DFT results

Pb3HfZr2O9 in Cmmm / MACE-MPA-0 (machine-learned potential) (remark: without LO-TO splitting) / top zone-centre optical mode: 777 cm⁻¹